DFT results

1. SnS2 (P-3m1, No. 164), cleavage fracture on (10-10) planes, 1T, interplanar spacing at the cut 1.06 Å, S outermost on both halves: r2SCAN+rVV10 energy per unit area to pull the two half-crystals rigidly apart by 1.05 Å 1.028 J m-2, energy per unit area to pull the two half-crystals rigidly apart by 1.4 Å 1.262 J m-2, energy per unit area to pull the two half-crystals rigidly apart by 1.9 Å 1.459 J m-2, energy per unit area to pull the two half-crystals rigidly apart by 2.6 Å 1.601 J m-2, energy per unit area to pull the two half-crystals rigidly apart by 3.6 Å 1.691 J m-2, decohesion energy for complete rigid separation 1.768 J m-2
2. MoSi2 (I4/mmm, No. 139), (001) cleavage through a layer of substitutional W on Mo sites, C11b structure with 2.44 W atoms per nm² (equivalently 1 per 4 2D primitive cells), neutral cell, separation between planes 1.33 Å apart, both cleavage faces terminated by Si: DFT (r2SCAN) energy per unit area to pull the two half-crystals rigidly apart by 2.2 Å 4.733 J m-2, decohesion energy for complete rigid separation 5.088 J m-2
3. InP (F-43m, No. 216), brittle cleavage on a (110) plane containing an interstitial hydrogen layer, 1 H per 2 primitive 2D cells (2.03 nm⁻²), neutral cell, cleavage plane between layers 2.09 Å apart, both faces expose In and P: DFT (r2SCAN) energy per unit area to pull the two half-crystals rigidly apart by 2.2 Å 1.768 J m-2, decohesion energy for complete rigid separation 1.956 J m-2
4. NiSi (Pnma, No. 62), cleavage fracture on (110) planes, MnP structure type (lattice constants b < a < c), non-planar cut whose two sides interpenetrate by 0.40 Å, symmetric Si termination: DFT (r2SCAN) (remark: this cut was chosen for its relaxed work, and a flat one may break fewer bonds) energy per unit area to pull the two half-crystals rigidly apart by 1.4 Å 3.223 J m-2, energy per unit area to pull the two half-crystals rigidly apart by 1.9 Å 3.900 J m-2, energy per unit area to pull the two half-crystals rigidly apart by 2.6 Å 4.340 J m-2, energy per unit area to pull the two half-crystals rigidly apart by 3.6 Å 4.570 J m-2, decohesion energy for complete rigid separation 4.670 J m-2
5. RuO2 (P42/mnm, No. 136), cleavage fracture on (101) planes, structure type: rutile, bulk interlayer distance at the cut: 0.99 Å, termination: O on each side: DFT (r2SCAN) (remark: alternating moments, which are left out, would lower it) energy per unit area to pull the two half-crystals rigidly apart by 0.15 Å 0.241 J m-2, energy per unit area to pull the two half-crystals rigidly apart by 0.3 Å 0.749 J m-2, energy per unit area to pull the two half-crystals rigidly apart by 0.37 Å 1.015 J m-2, energy per unit area to pull the two half-crystals rigidly apart by 0.45 Å 1.318 J m-2, energy per unit area to pull the two half-crystals rigidly apart by 0.6 Å 1.846 J m-2, energy per unit area to pull the two half-crystals rigidly apart by 0.8 Å 2.425 J m-2
6. CoSi2 (Fm-3m), cleavage through a sheet of Ir on Co sites in the (111) plane, fluorite-type structure, 2.05 Ir per nm² or 1 per 4 primitive cells of the plane, neutral cell, cut between atomic planes 1.53 Å apart, with Si outermost on both sides: DFT (r2SCAN) energy per unit area to pull the two half-crystals rigidly apart by 2.2 Å 3.155 J m-2, decohesion energy for complete rigid separation 3.326 J m-2
7. TaN (P-6m2), cleavage on the (10-11) plane, WC-type structure, cut between atomic planes 1.59 Å apart, with Ta outermost on one side and N on the other: DFT (r2SCAN) (remark: r2SCAN probably overstates the clean faces' magnetism) energy per unit area to pull the two half-crystals rigidly apart by 1.05 Å 5.151 J m-2, energy per unit area to pull the two half-crystals rigidly apart by 1.4 Å 5.952 J m-2, energy per unit area to pull the two half-crystals rigidly apart by 1.9 Å 6.407 J m-2, energy per unit area to pull the two half-crystals rigidly apart by 2.6 Å 6.687 J m-2, energy per unit area to pull the two half-crystals rigidly apart by 3.6 Å 6.858 J m-2, decohesion energy for complete rigid separation 6.923 J m-2
8. Ir (Fm-3m, No. 225), (111) cleavage through a layer of substitutional Pb on Ir sites, Γ_Pb = 3.91 nm⁻² (1 per 4 primitive 2D cells), cell charge q = 0, cleaved between atomic planes spaced by 2.22 Å: DFT (r2SCAN) energy per unit area to pull the two half-crystals rigidly apart by 0.25 Å 0.434 J m-2, energy per unit area to pull the two half-crystals rigidly apart by 0.45 Å 1.060 J m-2, energy per unit area to pull the two half-crystals rigidly apart by 0.65 Å 1.685 J m-2, energy per unit area to pull the two half-crystals rigidly apart by 0.9 Å 2.343 J m-2, energy per unit area to pull the two half-crystals rigidly apart by 1.4 Å 3.196 J m-2, energy per unit area to pull the two half-crystals rigidly apart by 2.2 Å 3.752 J m-2
9. SrO (Fm-3m, No. 225), cleavage fracture on (210) planes, cleaved between atomic layers 1.15 Å apart, each surface terminated by both Sr and O: DFT (r2SCAN) energy per unit area to pull the two half-crystals rigidly apart by 0.15 Å 0.057 J m-2, energy per unit area to pull the two half-crystals rigidly apart by 0.3 Å 0.194 J m-2, energy per unit area to pull the two half-crystals rigidly apart by 0.45 Å 0.376 J m-2, energy per unit area to pull the two half-crystals rigidly apart by 0.6 Å 0.576 J m-2, energy per unit area to pull the two half-crystals rigidly apart by 0.8 Å 0.846 J m-2, energy per unit area to pull the two half-crystals rigidly apart by 1.05 Å 1.159 J m-2
10. Rh (Fm-3m, No. 225), (111) cleavage through a layer of substitutional Ru on Rh sites, Γ_Ru = 4.0 nm⁻² (1 per 4 primitive 2D cells), cell charge q = 0, cleaved between atomic planes spaced by 2.19 Å: DFT (r2SCAN) (remark: may be of another magnetic state; r2SCAN probably overstates the clean faces' magnetism) energy per unit area to pull the two half-crystals rigidly apart by 0.25 Å 0.466 J m-2, energy per unit area to pull the two half-crystals rigidly apart by 0.45 Å 1.151 J m-2, energy per unit area to pull the two half-crystals rigidly apart by 0.65 Å 1.857 J m-2, energy per unit area to pull the two half-crystals rigidly apart by 0.9 Å 2.630 J m-2, energy per unit area to pull the two half-crystals rigidly apart by 1.4 Å 3.703 J m-2, energy per unit area to pull the two half-crystals rigidly apart by 2.2 Å 4.458 J m-2
11. CuBe (Pm-3m, No. 221), cleavage fracture on (111) planes, split across an interplanar gap of 0.77 Å, exposing copper on one face and beryllium on the opposite face: DFT (r2SCAN) energy per unit area to pull the two half-crystals rigidly apart by 1.4 Å 3.276 J m-2, energy per unit area to pull the two half-crystals rigidly apart by 1.9 Å 4.030 J m-2, energy per unit area to pull the two half-crystals rigidly apart by 2.6 Å 4.599 J m-2, energy per unit area to pull the two half-crystals rigidly apart by 3.6 Å 4.905 J m-2, decohesion energy for complete rigid separation 5.014 J m-2
12. Cu (Fm-3m, No. 225), (111) cleavage through a layer of substitutional Bi on Cu sites, Γ_Bi = 2.01 nm⁻² (1 per 9 primitive 2D cells), cell charge q = 0, cleaved between atomic planes spaced by 2.06 Å: DFT (r2SCAN) energy per unit area to pull the two half-crystals rigidly apart by 0.25 Å 0.240 J m-2, energy per unit area to pull the two half-crystals rigidly apart by 0.45 Å 0.585 J m-2, energy per unit area to pull the two half-crystals rigidly apart by 0.65 Å 0.944 J m-2, energy per unit area to pull the two half-crystals rigidly apart by 0.9 Å 1.341 J m-2, energy per unit area to pull the two half-crystals rigidly apart by 1.4 Å 1.908 J m-2, energy per unit area to pull the two half-crystals rigidly apart by 2.2 Å 2.345 J m-2
13. AlN (P63mc, No. 186), cleavage fracture on (11-22) planes, wurtzite structure, corrugated cleavage surface, 0.31 Å interlock between the halves, Al and N terminations: DFT (r2SCAN) (remark: this cut was chosen for its relaxed work, and a flat one may break fewer bonds) energy per unit area to pull the two half-crystals rigidly apart by 1.05 Å 5.033 J m-2, energy per unit area to pull the two half-crystals rigidly apart by 1.4 Å 6.563 J m-2, energy per unit area to pull the two half-crystals rigidly apart by 1.9 Å 7.956 J m-2, energy per unit area to pull the two half-crystals rigidly apart by 2.6 Å 8.630 J m-2, energy per unit area to pull the two half-crystals rigidly apart by 3.6 Å 8.820 J m-2
14. InSb (F-43m, No. 216), cleavage fracture on (111) planes, split across an interplanar gap of 2.84 Å, exposing indium on one face and antimony on the opposite face: DFT (r2SCAN) (remark: may depend on the slab's thickness) decohesion energy for complete rigid separation 1.626 J m-2
15. Ni3Si (Pm-3m, No. 221), cleavage fracture on (100) planes, L12, cleavage-plane spacing 1.73 Å, Ni+Si-terminated on one side and Ni-terminated on the other: DFT (r2SCAN) (remark: r2SCAN probably overstates the clean faces' magnetism) energy per unit area to pull the two half-crystals rigidly apart by 0.15 Å 0.171 J m-2, energy per unit area to pull the two half-crystals rigidly apart by 0.3 Å 0.581 J m-2, energy per unit area to pull the two half-crystals rigidly apart by 0.45 Å 1.119 J m-2, energy per unit area to pull the two half-crystals rigidly apart by 0.51 Å 1.344 J m-2, energy per unit area to pull the two half-crystals rigidly apart by 0.6 Å 1.691 J m-2, energy per unit area to pull the two half-crystals rigidly apart by 0.8 Å 2.433 J m-2
16. PtSi (Pnma), cleavage on the (001) plane, MnP-type structure, axes b < a < c, cut between atomic planes 0.98 Å apart, with Si outermost on both sides: DFT (r2SCAN) (remark: in r2SCAN the structure is unstable, or nearly so, even before it's strained) energy per unit area to pull the two half-crystals rigidly apart by 0.15 Å 0.128 J m-2, energy per unit area to pull the two half-crystals rigidly apart by 0.3 Å 0.429 J m-2, energy per unit area to pull the two half-crystals rigidly apart by 0.45 Å 0.807 J m-2, energy per unit area to pull the two half-crystals rigidly apart by 0.52 Å 0.992 J m-2, energy per unit area to pull the two half-crystals rigidly apart by 0.6 Å 1.203 J m-2, energy per unit area to pull the two half-crystals rigidly apart by 0.8 Å 1.703 J m-2